| Formula | Space group | System | Functional | Remark | Result |
|---|---|---|---|---|---|
| CaF2 | Fm-3m | fluorite-type structure, in tension along [111], other stresses relaxed | r2SCAN meta-GGA | past the first instability in r2SCAN | transverse strain ε_[1-10] under an applied tensile strain of 12.5% -3.4 %; transverse strain ε_[1-10] under an applied tensile strain of 15% -3.9 %; transverse strain ε_[1-10] under an applied tensile strain of 17.5% -4.3 %; transverse strain ε_[1-10] under an applied tensile strain of 20% -4.7 % |
| ZrN | Fm-3m | in tension along [100], other stresses relaxed | r2SCAN meta-GGA | - | transverse strain ε_[010] under an applied tensile strain of 1% -0.2 %; transverse strain ε_[010] under an applied tensile strain of 2.5% -0.4 %; transverse strain ε_[010] under an applied tensile strain of 5% -0.8 %; transverse strain ε_[010] under an applied tensile strain of 7.5% -1.1 % |
| BaTiO3 | P4mm | tetragonal perovskite structure, in tension along [001], other stresses relaxed | r2SCAN meta-GGA | in r2SCAN the structure is unstable, or nearly so, even before it's strained | transverse strain ε_[100] under an applied tensile strain of 9.4% -1.8 %; transverse strain ε_[100] under an applied tensile strain of 10% -1.9 %; transverse strain ε_[100] under an applied tensile strain of 10.6% -2.1 %; transverse strain ε_[100] under an applied tensile strain of 11.2% -2.2 %; transverse strain ε_[100] under an applied tensile strain of 11.9% -2.3 % |
| aluminum | Fm-3m | stretched along [100] with all other stress components relaxed to a constant 4 GPa hydrostatic pressure, stress and strain in excess of their hydrostatic values | r2SCAN meta-GGA | past the first instability in r2SCAN | ε_trans (⊥ load, ⊥ [010]) at ε_axial = +35% -4.8 %; ε_trans (⊥ load, ⊥ [010]) at ε_axial = +37.5% -4.9 %; ε_trans (⊥ load, ⊥ [010]) at ε_axial = +40% -5.1 % |
| tantalum nitride | P-6m2 | WC-type, uniaxial tension along [10-10], other stress components relaxed | r2SCAN meta-GGA | - | ε_trans (⊥ load, ⊥ [-12-10]) at ε_axial = +1% -0.1 %; ε_trans (⊥ load, ⊥ [-12-10]) at ε_axial = +2.5% -0.3 %; ε_trans (⊥ load, ⊥ [-12-10]) at ε_axial = +5% -0.6 %; ε_trans (⊥ load, ⊥ [-12-10]) at ε_axial = +7.5% -0.9 %; ε_trans (⊥ load, ⊥ [-12-10]) at ε_axial = +10% -1.1 %; ε_trans (⊥ load, ⊥ [-12-10]) at ε_axial = +12.5% -1.3 % |
| aluminum nitride | P63mc | ordered alloy with Sc substituting for 1 of 2 Al atoms, wurtzite phase, neutral AlScN2 cell with P3m1 symmetry, Sc ordered in complete (0001) layers, under uniaxial tensile stress along [0001] | r2SCAN meta-GGA | - | ε_trans (⊥ load, ⊥ [2-1-10]) at ε_axial = +1% -0.3 %; ε_trans (⊥ load, ⊥ [2-1-10]) at ε_axial = +2.5% -0.8 %; ε_trans (⊥ load, ⊥ [2-1-10]) at ε_axial = +5% -1.5 %; ε_trans (⊥ load, ⊥ [2-1-10]) at ε_axial = +7.5% -2.0 %; ε_trans (⊥ load, ⊥ [2-1-10]) at ε_axial = +10% -2.5 %; ε_trans (⊥ load, ⊥ [2-1-10]) at ε_axial = +12.5% -2.9 % |
| iridium | Fm-3m | [110] compression with full transverse and shear relaxation | r2SCAN meta-GGA | - | transverse strain along [001] at 0.8% compressive strain 0.3 %; transverse strain along [001] at 2% compressive strain 0.7 %; transverse strain along [001] at 4% compressive strain 1.4 %; transverse strain along [001] at 6% compressive strain 2.2 %; transverse strain along [001] at 8% compressive strain 3.1 %; transverse strain along [001] at 10% compressive strain 4.2 % |
| molybdenum | Im-3m | under uniaxial tension along [221], all other stress components relaxed | r2SCAN meta-GGA | - | ε_trans (⊥ load, ⊥ [1-10]) at ε_axial = +15% -4.1 %; ε_trans (⊥ load, ⊥ [1-10]) at ε_axial = +17.5% -4.9 %; ε_trans (⊥ load, ⊥ [1-10]) at ε_axial = +20% -5.7 % |
| copper | Fm-3m | stretched along [100] with all other stress components relaxed to a constant 4 GPa hydrostatic pressure, stress and strain in excess of their hydrostatic values | r2SCAN meta-GGA | past the first instability in r2SCAN | ε_trans (⊥ load, ⊥ [010]) at ε_axial = +25% -5.7 %; ε_trans (⊥ load, ⊥ [010]) at ε_axial = +27.5% -6.0 %; ε_trans (⊥ load, ⊥ [010]) at ε_axial = +30% -6.2 %; ε_trans (⊥ load, ⊥ [010]) at ε_axial = +32.5% -6.4 %; ε_trans (⊥ load, ⊥ [010]) at ε_axial = +35% -6.5 %; ε_trans (⊥ load, ⊥ [010]) at ε_axial = +37.5% -6.6 % |
| gallium arsenide | F-43m | [110] compression with full transverse and shear relaxation | r2SCAN meta-GGA | - | transverse strain along [001] at 12% compressive strain 4.6 %; transverse strain along [001] at 14% compressive strain 5.4 % |
| strontium titanate | Pm-3m | cubic perovskite structure, in tension along [110], other stresses relaxed | r2SCAN meta-GGA | in r2SCAN the structure is unstable, or nearly so, even before it's strained; run without spin, though a magnetic state lies lower at the highest stress | ε_trans (⊥ load, ⊥ [001]) at ε_axial = +30% -1.5 %; ε_trans (⊥ load, ⊥ [001]) at ε_axial = +32.5% -1.4 %; ε_trans (⊥ load, ⊥ [001]) at ε_axial = +35% -1.2 %; ε_trans (⊥ load, ⊥ [001]) at ε_axial = +37.5% -1.1 %; ε_trans (⊥ load, ⊥ [001]) at ε_axial = +40% -1.1 %; ε_trans (⊥ load, ⊥ [001]) at ε_axial = +42.5% -1.1 % |
| Pt | Fm-3m | in tension along [110], other stresses relaxed | r2SCAN meta-GGA | a lower, probably false magnetic state was set aside | ε_trans (⊥ load, ⊥ [001]) at ε_axial = +5% -1.1 % |
| ruthenium | Fm-3m | under uniaxial tension along [111], all other stress components relaxed | r2SCAN meta-GGA | past the first instability in r2SCAN | transverse strain ε_[1-10] under an applied tensile strain of 5% -0.8 %; transverse strain ε_[1-10] under an applied tensile strain of 7.5% -1.1 %; transverse strain ε_[1-10] under an applied tensile strain of 10% -1.4 %; transverse strain ε_[1-10] under an applied tensile strain of 12.5% -1.7 %; transverse strain ε_[1-10] under an applied tensile strain of 15% -2.0 %; transverse strain ε_[1-10] under an applied tensile strain of 17.5% -2.3 % |
| molybdenum disilicide | I4/mmm | C11b-type, stress-relaxed [100] tensile test, constant hydrostatic P = 4 GPa, stress and strain referenced to the unstretched crystal at P | r2SCAN meta-GGA | - | transverse strain ε_[010] under an applied tensile strain of 1% -0.2 %; transverse strain ε_[010] under an applied tensile strain of 2.5% -0.6 %; transverse strain ε_[010] under an applied tensile strain of 5% -1.2 %; transverse strain ε_[010] under an applied tensile strain of 7.5% -1.7 %; transverse strain ε_[010] under an applied tensile strain of 10% -2.3 %; transverse strain ε_[010] under an applied tensile strain of 12.5% -2.8 % |
| titanium aluminide | P4/mmm | L10 structure, in tension along [001], other stresses relaxed | r2SCAN meta-GGA | - | ε_trans (⊥ load, ⊥ [100]) at ε_axial = +15% -3.8 %; ε_trans (⊥ load, ⊥ [100]) at ε_axial = +17.5% -4.1 % |
| titanium disilicide | Fddd | C54 phase, b < a < c, uniaxial tension along [110], all other stress components relaxed | r2SCAN meta-GGA | - | ε_trans (⊥ load, ⊥ [001]) at ε_axial = +14% -1.1 %; ε_trans (⊥ load, ⊥ [001]) at ε_axial = +14.6% -1.2 %; ε_trans (⊥ load, ⊥ [001]) at ε_axial = +15% -1.4 %; ε_trans (⊥ load, ⊥ [001]) at ε_axial = +15.3% -1.4 %; ε_trans (⊥ load, ⊥ [001]) at ε_axial = +15.6% -1.6 %; ε_trans (⊥ load, ⊥ [001]) at ε_axial = +16.2% -1.7 % |
| purple plague | Fm-3m | CaF2-type, under uniaxial tensile stress along [100] | r2SCAN meta-GGA | - | ε_trans (⊥ load, ⊥ [010]) at ε_axial = +15% -5.2 % |
| TiN | Fm-3m | in compression along [111], other stresses relaxed | r2SCAN meta-GGA | - | lateral strain normal to both the load axis and [1-10] at 21% axial compression 8.2 %; lateral strain normal to both the load axis and [1-10] at 22% axial compression 8.9 % |
| silicon | Fd-3m | ordered alloy with C substituting for 1 of 32 Si atoms, neutral Si31C supercell, space group I-43m, uniaxial tension along [111], all other stress components relaxed | r2SCAN meta-GGA | - | transverse strain ε_[1-10] under an applied tensile strain of 12.8% -1.4 % |
| cobalt | P63/mmc | stretched along [2-1-10] with all other stress components relaxed to a constant 8 GPa hydrostatic pressure, stress and strain in excess of their hydrostatic values | DFT (PBEsol) | - | ε_trans (⊥ load, ⊥ [0001]) at ε_axial = +10% -4.6 % |
| lithium niobate | R3c | LiNbO3-type, uniaxial tension along [0001], other stress components relaxed | r2SCAN meta-GGA | - | ε_trans (⊥ load, ⊥ [2-1-10]) at ε_axial = +1% -0.3 %; ε_trans (⊥ load, ⊥ [2-1-10]) at ε_axial = +2.5% -0.6 %; ε_trans (⊥ load, ⊥ [2-1-10]) at ε_axial = +5% -1.2 %; ε_trans (⊥ load, ⊥ [2-1-10]) at ε_axial = +7.5% -1.6 %; ε_trans (⊥ load, ⊥ [2-1-10]) at ε_axial = +10% -2.0 % |
| NiSi | Pnma | MnP-type structure, axes b < a < c, in tension along [101], other stresses relaxed | r2SCAN meta-GGA | - | transverse strain ε_[010] under an applied tensile strain of 1% -1.0 %; transverse strain ε_[010] under an applied tensile strain of 2.5% -2.4 %; transverse strain ε_[010] under an applied tensile strain of 3.1% -2.9 %; transverse strain ε_[010] under an applied tensile strain of 3.8% -3.7 % |
| gallium nitride | P63mc | wurtzite phase, tensile loading along [0001] at a fixed pressure of −2 GPa, remaining stresses relaxed, stress and strain measured from the hydrostatically loaded crystal | r2SCAN meta-GGA | - | transverse strain ε_[2-1-10] under an applied tensile strain of 1% -0.2 %; transverse strain ε_[2-1-10] under an applied tensile strain of 2.5% -0.4 %; transverse strain ε_[2-1-10] under an applied tensile strain of 5% -0.7 %; transverse strain ε_[2-1-10] under an applied tensile strain of 7.5% -1.0 %; transverse strain ε_[2-1-10] under an applied tensile strain of 10% -1.1 %; transverse strain ε_[2-1-10] under an applied tensile strain of 12.5% -1.2 % |
| germanium | Fd-3m | [110] compression with full transverse and shear relaxation | r2SCAN meta-GGA | - | transverse strain along [001] at 12% compressive strain 4.1 %; transverse strain along [001] at 14% compressive strain 4.4 %; transverse strain along [001] at 15% compressive strain 4.6 %; transverse strain along [001] at 15.5% compressive strain 4.7 %; transverse strain along [001] at 16% compressive strain 4.1 % |